According to PBE0-D3(BJ)//ωB97X-D3(BJ), GaH2(OH2)(g) dissociating to GaH2(g) and H2O(g) (remark: not checked against measurements) has a bond dissociation energy (BDE) at 0 K of 0.38 eV.

According to PBE0-D3(BJ)//ωB97X-D3(BJ), the gas-phase dissociation ZrMeF2 → ZrMeF + F (remark: not checked against measurements; a ground state's spin is unsure) has a bond dissociation energy (BDE) at 0 K of 6.79 eV.

At the CCSD(T)//ωB97X-D3(BJ) level, the gas-phase dissociation GaH(OiPr) → GaH + OiPr (remark: not checked against measurements) shows a bond dissociation energy (BDE) at 0 K of 2.44 eV.

According to B2GP-PLYP-D3(BJ)//ωB97X-D3(BJ), the gas-phase dissociation FeCpEt(CO) → FeCp(CO) + C2H5 (remark: not checked against measurements; the double hybrid and the other functionals disagree; a ground state's spin is unsure; spin-contaminated) has a bond dissociation energy (BDE) at 0 K of 2.59 eV.

According to PBE0-D3(BJ)//ωB97X-D3(BJ), Cl atom loss from gaseous AuCl(N2) to form Au(N2) (remark: not checked against measurements; a ligand is only loosely held, with no true bond) has a bond dissociation energy (BDE) at 0 K of 4.16 eV.

At the r²SCAN-D4//ωB97X-D3(BJ) level, the gas-phase dissociation PHMe → PH + CH3 (remark: not checked against measurements) shows a bond dissociation energy (BDE) at 0 K of 2.72 eV.

According to PBE0-D3(BJ)//ωB97X-D3(BJ), O atom loss from gaseous Mo(O)HCl to form MoHCl (remark: not checked against measurements) has a bond dissociation energy (BDE) at 0 K of 6.41 eV.

According to ωB97M-V//ωB97X-D3(BJ), the gas-phase dissociation ZnMe(NMe2) → Zn(NMe2) + CH3 (remark: not checked against measurements) has a bond dissociation energy (BDE) at 0 K of 3.27 eV.

At the B2GP-PLYP-D3(BJ)//ωB97X-D3(BJ) level, Cl atom loss from gaseous HfCl2(NH2) to form HfCl(NH2) (remark: not checked against measurements; the spin-orbit correction may lower a closed shell slightly too much) shows a bond dissociation energy (BDE) at 0 K of 5.22 eV.

At the B2GP-PLYP-D3(BJ)//ωB97X-D3(BJ) level, Ru(PF3)2(g) dissociating to Ru(PF3)(g) and PF3(g) (remark: not checked against measurements; a ground state's spin is unsure) shows a bond dissociation energy (BDE) at 0 K of 1.75 eV.

According to PBE0-D3(BJ)//ωB97X-D3(BJ), the reaction CaF(g) → Ca(g) + F(g) (remark: not checked against measurements) has a bond dissociation energy (BDE) at 0 K of 5.52 eV.

According to B2GP-PLYP-D3(BJ)//ωB97X-D3(BJ), H atom loss from gaseous C2H5Cl to form CH2ClCH2 (parent molecule: chloroethane) (remark: not checked against measurements) has a bond dissociation energy (BDE) at 0 K of 4.21 eV.

At the r²SCAN-D4//ωB97X-D3(BJ) level, the gas-phase dissociation MnMe2 → MnMe + CH3 (remark: not checked against measurements; a ground state's spin is unsure) shows a bond dissociation energy (BDE) at 0 K of 2.56 eV.

According to r²SCAN-D4//ωB97X-D3(BJ), TaF3(NH2)(g) dissociating to TaF3(g) and NH2(g) (remark: not checked against measurements) has a bond dissociation energy (BDE) at 0 K of 3.84 eV.

According to PBE0-D3(BJ)//ωB97X-D3(BJ), the gas-phase dissociation HfCl3(NEtMe) → HfCl3 + NEtMe (remark: not checked against measurements) has a bond dissociation energy (BDE) at 0 K of 4.11 eV.

At the B2GP-PLYP-D3(BJ)//ωB97X-D3(BJ) level, the gas-phase dissociation SiMe(SH) → Si(SH) + CH3 (remark: not checked against measurements) shows a bond dissociation energy (BDE) at 0 K of 3.00 eV.

At the ωB97M-V//ωB97X-D3(BJ) level, the gas-phase dissociation TeO2(OH)2 → TeO2(OH) + OH (remark: not checked against measurements) shows a bond dissociation energy (BDE) at 0 K of 2.67 eV.

According to ωB97M-V//ωB97X-D3(BJ), the gas-phase dissociation GaMe(NiPr2) → Ga(NiPr2) + CH3 (remark: not checked against measurements) has a bond dissociation energy (BDE) at 0 K of 1.01 eV.

At the r²SCAN-D4//ωB97X-D3(BJ) level, BCl2(PH3)(g) dissociating to BCl2(g) and PH3(g) (remark: not checked against measurements) shows a bond dissociation energy (BDE) at 0 K of 0.93 eV.

At the ωB97M-V//ωB97X-D3(BJ) level, Cl atom loss from gaseous TiHCl to form TiH (remark: not checked against measurements) shows a bond dissociation energy (BDE) at 0 K of 4.91 eV.

At the CCSD(T)//ωB97X-D3(BJ) level, the reaction SiI(g) → Si(g) + I(g) (remark: not checked against measurements) shows a bond dissociation energy (BDE) at 0 K of 2.95 eV.

According to PBE0-D3(BJ)//ωB97X-D3(BJ), the gas-phase dissociation BMe2(NCO) → BMe2 + NCO (remark: not checked against measurements) has a bond dissociation energy (BDE) at 0 K of 5.79 eV.

According to PBE0-D3(BJ)//ωB97X-D3(BJ), the gas-phase dissociation BMe2(OEt) → BMe(OEt) + CH3 (remark: not checked against measurements) has a bond dissociation energy (BDE) at 0 K of 4.23 eV.

According to r²SCAN-D4//ωB97X-D3(BJ), H atom loss from gaseous GaHI2 to form GaI2 (remark: not checked against measurements) has a bond dissociation energy (BDE) at 0 K of 2.93 eV.

According to r²SCAN-D4//ωB97X-D3(BJ), the gas-phase dissociation Rh(Me-amd)(CO)2 → Rh(Me-amd)(CO) + CO (Me-amd: N,N'-dimethylacetamidinato) (remark: not checked against measurements) has a bond dissociation energy (BDE) at 0 K of 2.48 eV.

At the B2GP-PLYP-D3(BJ)//ωB97X-D3(BJ) level, TeH(CF3)(g) dissociating to TeH(g) and CF3(g) (remark: not checked against measurements) shows a bond dissociation energy (BDE) at 0 K of 2.08 eV.

At the r²SCAN-D4//ωB97X-D3(BJ) level, the gas-phase dissociation nOctSH → CH3CH2CH2CH2CH2CH2CH2CH2S + H (parent molecule: 1-octanethiol) (remark: not checked against measurements) shows a bond dissociation energy (BDE) at 0 K of 3.54 eV.

According to B2GP-PLYP-D3(BJ)//ωB97X-D3(BJ), the gas-phase dissociation FeCpH(CO)2 → FeCp(CO)2 + H (remark: not checked against measurements; spin-contaminated) has a bond dissociation energy (BDE) at 0 K of 3.05 eV.

According to ωB97M-V//ωB97X-D3(BJ), the gas-phase dissociation SiCl3(OMe) → SiCl3 + OCH3 (remark: not checked against measurements) has a bond dissociation energy (BDE) at 0 K of 5.03 eV.

At the PBE0-D3(BJ)//ωB97X-D3(BJ) level, the gas-phase dissociation FeCp2 → FeCp + Cp (remark: not checked against measurements; a ground state's spin is unsure) shows a bond dissociation energy (BDE) at 0 K of 3.86 eV.

At the CCSD(T)//ωB97X-D3(BJ) level, H atom loss from gaseous NbH2 to form NbH (remark: not checked against measurements) shows a bond dissociation energy (BDE) at 0 K of 2.72 eV.

At the ωB97M-V//ωB97X-D3(BJ) level, the reaction HBr(g) → Br(g) + H(g) (remark: not checked against measurements) shows a bond dissociation energy (BDE) at 0 K of 3.62 eV.